Relaxed structures from a DFT study of Be on Ti's site at the I2 stacking fault on (0001) in Ti (P63/mmc)

They can include metastable forms and reference structures, such as a clean host or a free molecule. Learned potentials proposed many of the starting structures, and made any amorphous part.

A guest at one site (BeTi119), relaxed in r2SCAN:
120
Lattice="8.8077 -5.0851 0 0 10.1703 0 -1.468 -0.8475 23.2781" pbc="T T T"
Ti 5.883 -3.398 2.282
Ti 1.475 -0.852 2.296
Ti 7.326 -0.857 2.291
Ti 4.403 -0.832 2.292
Ti 0 1.702 2.296
Ti 2.924 1.687 2.282
Ti 5.886 1.687 2.289
Ti 1.481 4.228 2.292
Ti 7.332 4.233 2.296
Ti 4.404 4.253 2.29
Ti 0 6.793 2.281
Ti 2.921 6.772 2.29
Ti 4.4 -2.543 4.584
Ti 7.348 -2.548 4.614
Ti -0.001 -0.001 4.633
Ti 2.928 -0.006 4.617
Ti 5.871 -0.001 4.626
Ti 1.46 2.537 4.615
Ti 4.407 2.543 4.583
Ti 7.338 2.55 4.619
Ti 0 5.081 4.582
Ti 2.936 5.084 4.627
Ti 5.879 5.079 4.618
Ti 1.469 7.635 4.619
Ti 5.829 -3.365 6.906
Ti 4.382 -0.861 6.94
Ti 7.359 -0.86 6.94
Ti 2.978 1.72 6.906
Ti 5.87 1.716 6.938
Ti 1.447 4.225 6.94
Ti 4.425 4.224 6.939
Ti -0.001 6.73 6.901
Ti 2.936 6.801 6.938
Ti 1.408 -0.815 6.971
Ti -0.001 1.627 6.971
Ti 7.398 4.269 6.971
Ti 7.36 -2.578 9.249
Ti 2.885 0.006 9.248
Ti 1.443 2.501 9.25
Ti 5.924 5.092 9.249
Ti 4.406 -2.543 9.278
Be 0.001 0.002 9.271
Ti 5.87 -0.012 9.254
Ti 4.399 2.54 9.279
Ti 7.367 2.584 9.253
Ti -0.002 5.073 9.273
Ti 2.935 5.074 9.255
Ti 1.442 7.668 9.252
Ti 7.366 -4.254 11.564
Ti 2.975 -1.716 11.641
Ti 5.905 -1.699 11.599
Ti 1.446 0.833 11.563
Ti 4.387 0.824 11.596
Ti 7.334 0.876 11.597
Ti 0.001 3.441 11.637
Ti 2.906 3.384 11.6
Ti 5.835 3.37 11.642
Ti 4.422 5.909 11.598
Ti 1.477 5.963 11.597
Ti 0 8.509 11.563
Ti 5.889 -3.399 13.918
Ti 4.414 -0.851 13.948
Ti 1.461 -0.842 13.914
Ti 7.34 -0.835 13.949
Ti 0.001 1.69 13.914
Ti 2.92 1.686 13.92
Ti 5.864 1.69 13.947
Ti 4.395 4.234 13.947
Ti 7.347 4.243 13.916
Ti 1.469 4.251 13.947
Ti 0.001 6.803 13.913
Ti 2.944 6.776 13.949
Ti 7.342 -4.234 16.264
Ti 2.931 -1.687 16.28
Ti 5.868 -1.699 16.272
Ti 1.464 0.846 16.263
Ti 4.405 0.85 16.272
Ti 7.344 0.853 16.271
Ti 0.004 3.383 16.28
Ti 2.937 3.391 16.273
Ti 5.875 3.393 16.281
Ti 1.462 5.933 16.272
Ti 4.409 5.935 16.271
Ti 0.003 8.477 16.265
Ti 5.873 -3.39 18.589
Ti 1.467 -0.846 18.593
Ti 4.404 -0.847 18.595
Ti 7.34 -0.847 18.586
Ti 0 1.695 18.592
Ti 2.934 1.694 18.582
Ti 5.871 1.696 18.593
Ti 1.468 4.239 18.594
Ti 4.404 4.238 18.593
Ti 7.34 4.239 18.587
Ti 0 6.783 18.588
Ti 2.936 6.781 18.586
Ti 7.339 -4.244 20.918
Ti 2.936 -1.701 20.921
Ti 5.878 -1.692 20.919
Ti 7.34 0.841 20.915
Ti 1.474 0.851 20.915
Ti 4.398 0.851 20.919
Ti -0.006 3.394 20.921
Ti 2.936 3.384 20.919
Ti 5.878 3.394 20.923
Ti 1.473 5.936 20.919
Ti 4.398 5.936 20.916
Ti -0.006 8.479 20.918
Ti 5.872 -3.391 23.234
Ti 1.467 -0.848 23.236
Ti 4.404 -0.848 23.239
Ti 7.339 -0.847 23.248
Ti 0 1.694 23.235
Ti 2.935 1.695 23.246
Ti 5.872 1.696 23.236
Ti 1.468 4.238 23.239
Ti 4.404 4.237 23.236
Ti 0 6.781 23.235
Ti 2.936 6.779 23.248
Ti 7.34 4.237 23.252

A guest at one site (BeTi119, net moment 0.2 μB), relaxed in r2SCAN:
120
Lattice="8.8077 -5.0851 0 0 10.1703 0 -1.468 -0.8475 23.2781" pbc="T T T"
Ti 5.872 -3.39 2.308
Ti 1.482 -0.839 2.303
Ti 4.39 -0.839 2.302
Ti 7.341 -0.849 2.276
Ti 0.014 1.703 2.303
Ti 2.935 1.694 2.331
Ti 5.858 1.703 2.302
Ti 1.469 4.221 2.302
Ti 4.404 4.222 2.302
Ti 7.338 4.237 2.275
Ti 0 6.781 2.308
Ti 2.936 6.782 2.276
Ti 4.395 -2.524 4.603
Ti 7.359 -2.545 4.604
Ti -0.041 -0.023 4.583
Ti 5.911 -0.023 4.584
Ti 7.319 2.54 4.604
Ti 0.011 5.068 4.603
Ti 2.935 5.131 4.584
Ti 5.859 5.068 4.604
Ti 1.476 7.646 4.604
Ti 2.935 0.063 4.67
Ti 1.522 2.51 4.67
Ti 4.348 2.511 4.67
Ti 5.869 -3.391 6.924
Ti 7.374 -0.868 6.935
Ti 1.439 -0.792 6.916
Ti 4.432 -0.793 6.916
Ti 0.034 1.642 6.916
Ti 5.834 1.642 6.916
Be 2.935 1.694 6.937
Ti 1.529 4.235 6.916
Ti 4.339 4.232 6.916
Ti 7.306 4.218 6.935
Ti -0.002 6.778 6.924
Ti 2.935 6.82 6.935
Ti 2.934 0.036 9.184
Ti 1.498 2.523 9.184
Ti 4.372 2.524 9.186
Ti 7.354 -2.571 9.256
Ti 4.419 -2.513 9.257
Ti -0.046 -0.027 9.276
Ti 5.917 -0.027 9.276
Ti 7.32 2.514 9.255
Ti 0.033 5.084 9.257
Ti 2.935 5.138 9.276
Ti 5.837 5.082 9.255
Ti 1.45 7.655 9.256
Ti 7.328 -4.242 11.617
Ti 2.936 -1.67 11.568
Ti 5.883 -1.702 11.621
Ti 7.353 0.844 11.618
Ti 1.474 0.851 11.565
Ti 4.399 0.85 11.562
Ti 0.022 3.377 11.568
Ti 2.936 3.385 11.562
Ti 5.851 3.378 11.571
Ti 1.467 5.946 11.621
Ti 4.407 5.946 11.618
Ti -0.01 8.467 11.617
Ti 7.356 -0.852 13.944
Ti 1.469 -0.844 13.931
Ti 4.4 -0.84 13.931
Ti 0.004 1.695 13.931
Ti 2.94 1.697 13.915
Ti 5.867 1.69 13.931
Ti 1.473 4.231 13.931
Ti 4.398 4.236 13.931
Ti 7.33 4.232 13.943
Ti 2.94 6.797 13.944
Ti 5.874 -3.393 13.959
Ti -0.001 6.783 13.959
Ti 7.345 -4.237 16.28
Ti 2.936 -1.693 16.273
Ti 5.871 -1.691 16.275
Ti 1.471 0.849 16.267
Ti 4.402 0.85 16.272
Ti 7.337 0.848 16.281
Ti 0.001 3.389 16.273
Ti 2.937 3.388 16.272
Ti 5.871 3.39 16.268
Ti 1.471 5.93 16.275
Ti 4.403 5.93 16.281
Ti 0.003 8.479 16.28
Ti 5.873 -3.385 18.598
Ti 7.337 -0.851 18.596
Ti 1.469 -0.84 18.595
Ti 4.408 -0.848 18.592
Ti 0.007 1.692 18.595
Ti 2.932 1.693 18.594
Ti 5.871 1.7 18.594
Ti 1.47 4.242 18.592
Ti 4.407 4.234 18.594
Ti 7.335 4.235 18.594
Ti 0.005 6.778 18.598
Ti 2.932 6.779 18.596
Ti 7.342 -4.236 20.921
Ti 2.935 -1.695 20.92
Ti 5.871 -1.694 20.93
Ti 1.469 0.848 20.933
Ti 4.403 0.849 20.92
Ti 7.34 0.848 20.923
Ti 0 3.389 20.92
Ti 2.937 3.388 20.92
Ti 5.873 3.391 20.928
Ti 1.468 5.931 20.93
Ti 4.404 5.932 20.923
Ti 0.002 8.476 20.921
Ti 2.945 -3.383 23.246
Ti 5.874 -3.402 23.246
Ti -1.458 -0.842 23.242
Ti 4.394 -0.842 23.241
Ti 5.87 1.683 23.245
Ti -1.457 4.242 23.246
Ti 1.468 4.226 23.241
Ti 4.393 4.242 23.245
Ti -0.009 6.788 23.246
Ti 1.468 -0.851 23.254
Ti -0.003 1.697 23.254
Ti 2.94 1.697 23.256

A guest at one site (BeTi119), relaxed in r2SCAN:
120
Lattice="8.8077 -5.0851 0 0 10.1703 0 -1.468 -0.8475 23.2781" pbc="T T T"
Ti 0 0 0.009
Ti 5.84 -3.371 2.269
Ti 7.343 -0.876 2.295
Ti 1.415 -0.817 2.345
Ti 4.377 -0.836 2.296
Ti 0 1.634 2.345
Ti 2.968 1.714 2.269
Ti 5.896 1.712 2.296
Ti 1.464 4.209 2.296
Ti 4.431 4.25 2.296
Ti 7.392 4.268 2.345
Ti 0.001 6.744 2.269
Ti 2.913 6.797 2.295
Ti 7.331 -2.609 4.596
Ti 4.383 -2.532 4.591
Be 0 0 4.601
Ti 2.881 0.041 4.597
Ti 5.871 -0.001 4.593
Ti 1.476 2.475 4.597
Ti 4.425 2.555 4.591
Ti 7.402 2.568 4.596
Ti -0.001 5.062 4.591
Ti 2.935 5.085 4.593
Ti 5.925 5.127 4.596
Ti 1.406 7.653 4.596
Ti 5.834 -3.369 6.933
Ti 7.345 -0.87 6.91
Ti 1.412 -0.816 6.861
Ti 4.379 -0.843 6.909
Ti -0.001 1.631 6.861
Ti 2.974 1.717 6.933
Ti 5.887 1.712 6.909
Ti 1.459 4.214 6.909
Ti 4.426 4.243 6.909
Ti 7.393 4.268 6.861
Ti 0 6.737 6.933
Ti 2.919 6.796 6.91
Ti 7.348 -2.546 9.245
Ti -0.001 -0.001 9.215
Ti 2.927 -0.006 9.245
Ti 5.87 -0.001 9.229
Ti 1.458 2.538 9.245
Ti 7.338 2.551 9.245
Ti 2.934 5.084 9.229
Ti 5.878 5.08 9.245
Ti 1.469 7.637 9.245
Ti 4.404 -2.545 9.265
Ti 4.402 2.541 9.265
Ti -0.002 5.086 9.265
Ti 7.34 -4.237 11.595
Ti 2.935 -1.692 11.606
Ti 5.875 -1.693 11.598
Ti 1.468 0.848 11.594
Ti 4.405 0.845 11.599
Ti 7.337 0.849 11.597
Ti 0.002 3.388 11.606
Ti 2.934 3.393 11.599
Ti 5.875 3.392 11.607
Ti 1.472 5.934 11.598
Ti 4.403 5.929 11.597
Ti 0 8.475 11.595
Ti 5.873 -3.39 13.941
Ti 1.468 -0.846 13.942
Ti 4.407 -0.847 13.946
Ti 7.34 -0.846 13.944
Ti 0.001 1.694 13.942
Ti 2.935 1.695 13.94
Ti 5.871 1.694 13.945
Ti 1.469 4.24 13.946
Ti 4.403 4.238 13.945
Ti 7.342 4.239 13.941
Ti 0 6.782 13.941
Ti 2.937 6.779 13.944
Ti 7.34 -4.24 16.282
Ti 2.936 -1.696 16.282
Ti 5.874 -1.695 16.281
Ti 1.47 0.849 16.279
Ti 4.402 0.849 16.28
Ti 7.34 0.846 16.278
Ti -0.001 3.391 16.282
Ti 2.936 3.388 16.28
Ti 5.875 3.392 16.284
Ti 1.47 5.935 16.281
Ti 4.403 5.934 16.278
Ti -0.002 8.477 16.282
Ti 5.872 -3.39 18.598
Ti 1.468 -0.848 18.598
Ti 4.404 -0.847 18.601
Ti 7.34 -0.847 18.602
Ti 0 1.695 18.598
Ti 2.936 1.695 18.602
Ti 5.871 1.695 18.599
Ti 1.468 4.238 18.601
Ti 4.404 4.237 18.599
Ti 7.34 4.238 18.607
Ti 0 6.781 18.598
Ti 2.937 6.78 18.602
Ti 7.34 -4.236 20.936
Ti 2.936 -1.688 20.931
Ti 5.866 -1.699 20.93
Ti 1.463 0.845 20.925
Ti 4.41 0.844 20.93
Ti 7.34 0.854 20.924
Ti 0.006 3.386 20.931
Ti 2.936 3.397 20.93
Ti 5.871 3.389 20.937
Ti 1.462 5.93 20.93
Ti 4.409 5.929 20.924
Ti 0.001 8.475 20.936
Ti 7.34 -0.849 23.236
Ti 2.939 1.697 23.237
Ti 2.934 6.781 23.236
Ti 5.885 -3.398 23.253
Ti 1.455 -0.854 23.254
Ti 4.404 -0.848 23.263
Ti -0.012 1.687 23.254
Ti 5.873 1.71 23.253
Ti 1.468 4.238 23.263
Ti 4.417 4.231 23.253
Ti 0 6.796 23.253

A guest at one site (BeTi119), relaxed in r2SCAN:
120
Lattice="8.8077 -5.0851 0 0 10.1703 0 -1.468 -0.8475 23.2781" pbc="T T T"
Ti 2.935 0.061 0.021
Ti 1.521 2.511 0.021
Ti 4.35 2.512 0.02
Ti 5.871 -3.39 2.28
Ti 7.358 -0.858 2.279
Ti 1.461 -0.779 2.28
Ti 4.411 -0.78 2.28
Ti 0.056 1.654 2.28
Be 2.934 1.694 2.279
Ti 5.814 1.654 2.28
Ti 1.53 4.21 2.28
Ti 4.34 4.208 2.28
Ti 7.321 4.227 2.279
Ti 0 6.779 2.28
Ti 2.936 6.801 2.279
Ti 2.935 0.062 4.526
Ti 1.521 2.511 4.526
Ti 4.349 2.511 4.527
Ti 7.365 -2.553 4.578
Ti 4.398 -2.515 4.579
Ti -0.033 -0.019 4.604
Ti 5.902 -0.019 4.604
Ti 7.312 2.532 4.578
Ti 0.021 5.067 4.579
Ti 2.935 5.121 4.604
Ti 5.849 5.067 4.578
Ti 1.471 7.655 4.578
Ti 5.871 -3.391 6.897
Ti 1.479 -0.841 6.908
Ti 4.391 -0.84 6.909
Ti 7.339 -0.849 6.921
Ti 0.012 1.702 6.908
Ti 2.934 1.694 6.873
Ti 5.859 1.701 6.908
Ti 1.468 4.223 6.909
Ti 4.403 4.224 6.908
Ti 7.337 4.236 6.92
Ti -0.001 6.78 6.897
Ti 2.935 6.781 6.921
Ti 2.936 -0.002 9.245
Ti 1.467 2.543 9.245
Ti 4.404 2.542 9.244
Ti 4.406 -2.544 9.251
Ti 7.337 -2.545 9.251
Ti 0 0 9.258
Ti 5.871 0 9.259
Ti 7.342 2.539 9.252
Ti 0 5.088 9.251
Ti 2.936 5.085 9.259
Ti 5.87 5.089 9.252
Ti 1.464 7.627 9.251
Ti 7.34 -4.237 11.606
Ti 2.936 -1.693 11.604
Ti 5.873 -1.695 11.605
Ti 1.468 0.848 11.605
Ti 4.406 0.848 11.606
Ti 7.341 0.848 11.608
Ti 0.002 3.39 11.604
Ti 2.937 3.391 11.606
Ti 5.872 3.39 11.602
Ti 1.468 5.934 11.605
Ti 4.405 5.934 11.608
Ti 0.001 8.475 11.606
Ti 1.469 -0.844 13.95
Ti 4.407 -0.848 13.947
Ti 7.339 -0.849 13.95
Ti 0.004 1.694 13.95
Ti 2.935 1.694 13.949
Ti 5.873 1.698 13.949
Ti 1.469 4.24 13.947
Ti 4.407 4.237 13.949
Ti 7.338 4.237 13.948
Ti 2.935 6.78 13.95
Ti 5.873 -3.387 13.951
Ti 0.003 6.78 13.951
Ti 7.341 -4.237 16.285
Ti 2.936 -1.695 16.284
Ti 5.872 -1.694 16.289
Ti 1.469 0.848 16.294
Ti 4.404 0.849 16.285
Ti 7.34 0.848 16.288
Ti 0 3.39 16.284
Ti 2.938 3.39 16.285
Ti 5.874 3.391 16.289
Ti 1.47 5.932 16.289
Ti 4.404 5.933 16.288
Ti 0.001 8.476 16.285
Ti 5.873 -3.397 18.607
Ti 1.468 -0.85 18.612
Ti 4.398 -0.844 18.6
Ti 7.347 -0.844 18.607
Ti -0.002 1.697 18.612
Ti 2.938 1.697 18.613
Ti 5.872 1.688 18.607
Ti 1.468 4.231 18.6
Ti 4.398 4.241 18.607
Ti 7.346 4.241 18.602
Ti -0.006 6.784 18.607
Ti 2.943 6.784 18.607
Ti 7.353 -4.23 20.938
Ti 2.923 -1.687 20.937
Ti 5.874 -1.696 20.92
Ti 7.34 0.848 20.95
Ti 4.392 0.855 20.937
Ti 0.001 3.375 20.937
Ti 2.936 3.376 20.937
Ti 5.87 3.389 20.92
Ti 1.468 5.935 20.92
Ti 4.405 5.933 20.95
Ti 0.013 8.483 20.938
Ti 1.467 0.847 20.966
Ti 2.931 -3.362 23.25
Ti 4.436 -0.866 23.224
Ti -1.446 4.219 23.25
Ti 7.307 4.219 23.224
Ti 1.468 4.274 23.224
Ti 5.898 -3.4 23.251
Ti 5.845 1.685 23.251
Ti 4.382 4.219 23.251
Ti 0.005 6.808 23.251

A guest at one site (BeTi119), relaxed in r2SCAN:
120
Lattice="8.8077 -5.0851 0 0 10.1703 0 -1.468 -0.8475 23.2781" pbc="T T T"
Ti 1.415 -0.817 2.216
Ti 0 1.634 2.216
Ti 7.392 4.268 2.216
Ti 5.84 -3.371 2.29
Ti 7.345 -0.875 2.264
Ti 4.377 -0.839 2.263
Ti 2.968 1.714 2.29
Ti 5.893 1.713 2.263
Ti 1.462 4.21 2.263
Ti 4.43 4.247 2.263
Ti 0 6.743 2.29
Ti 2.915 6.798 2.264
Ti 0 0 4.544
Ti 7.351 -2.55 4.574
Ti 4.401 -2.541 4.592
Ti 2.923 -0.008 4.573
Ti 5.871 0 4.563
Ti 1.455 2.535 4.573
Ti 4.406 2.544 4.592
Ti 7.339 2.555 4.573
Ti -0.001 5.082 4.592
Ti 2.935 5.084 4.563
Ti 5.882 5.078 4.573
Ti 1.467 7.641 4.574
Ti 5.877 -3.394 6.919
Ti 1.471 -0.851 6.908
Ti 7.332 -0.852 6.914
Ti 4.403 -0.84 6.914
Ti -0.001 1.699 6.908
Ti 2.928 1.691 6.918
Ti 5.878 1.69 6.914
Ti 1.475 4.233 6.914
Ti 4.403 4.245 6.914
Ti 7.335 4.235 6.906
Ti -0.001 6.787 6.919
Ti 2.928 6.776 6.914
Ti -0.001 -0.001 9.249
Ti 4.404 -2.544 9.256
Ti 7.339 -2.543 9.26
Ti 2.936 -0.001 9.259
Ti 5.871 -0.001 9.257
Ti 1.467 2.543 9.259
Ti 4.4 2.54 9.256
Ti 7.338 2.542 9.259
Ti -0.001 5.086 9.256
Ti 2.935 5.085 9.257
Ti 5.87 5.084 9.259
Ti 1.468 7.627 9.26
Ti 7.342 -4.24 11.611
Ti 2.938 -1.697 11.612
Ti 5.872 -1.694 11.612
Ti 1.468 0.847 11.607
Ti 4.403 0.849 11.612
Ti 7.341 0.847 11.609
Ti -0.001 3.393 11.612
Ti 2.936 3.389 11.612
Ti 5.872 3.39 11.614
Ti 1.469 5.933 11.612
Ti 4.404 5.934 11.609
Ti -0.001 8.478 11.611
Ti 5.874 -3.39 13.953
Ti 1.468 -0.847 13.953
Ti 4.404 -0.847 13.957
Ti 7.34 -0.845 13.956
Ti 0.001 1.695 13.953
Ti 2.936 1.695 13.956
Ti 5.872 1.695 13.954
Ti 1.468 4.238 13.957
Ti 4.404 4.238 13.954
Ti 7.34 4.238 13.959
Ti 0.001 6.782 13.953
Ti 2.938 6.78 13.956
Ti 7.341 -4.236 16.299
Ti 2.936 -1.688 16.294
Ti 5.867 -1.698 16.293
Ti 1.464 0.845 16.287
Ti 4.411 0.844 16.294
Ti 7.341 0.855 16.287
Ti 0.006 3.387 16.294
Ti 2.937 3.398 16.294
Ti 5.871 3.389 16.3
Ti 1.462 5.93 16.293
Ti 4.41 5.93 16.287
Ti 0.002 8.475 16.299
Ti 5.885 -3.398 18.613
Ti 1.456 -0.854 18.614
Ti 4.404 -0.847 18.626
Ti 7.34 -0.849 18.596
Ti -0.011 1.688 18.614
Ti 2.939 1.697 18.596
Ti 5.873 1.709 18.614
Ti 1.468 4.238 18.626
Ti 4.416 4.231 18.614
Ti 7.341 4.238 18.644
Ti 0 6.795 18.613
Ti 2.935 6.781 18.596
Ti 2.909 -1.686 20.935
Ti 5.877 -1.723 20.934
Ti 7.34 0.811 20.908
Ti 1.501 0.867 20.908
Ti 4.426 0.866 20.935
Ti -0.005 3.362 20.935
Ti 2.964 3.4 20.935
Ti 1.447 5.951 20.934
Ti 4.372 5.952 20.908
Ti 7.34 -4.3 20.984
Ti 5.926 3.422 20.983
Ti -0.054 8.507 20.984
Ti 5.866 -3.459 23.235
Ti 7.339 -0.868 23.234
Ti 1.41 -0.808 23.235
Ti 4.404 -0.848 23.234
Ti 0.006 1.625 23.235
Ti 2.953 1.705 23.234
Ti 5.936 1.726 23.234
Ti 1.468 4.238 23.234
Be 7.34 4.238 23.238
Ti 4.463 4.277 23.234
Ti -0.062 6.81 23.235
Ti 2.918 6.79 23.234
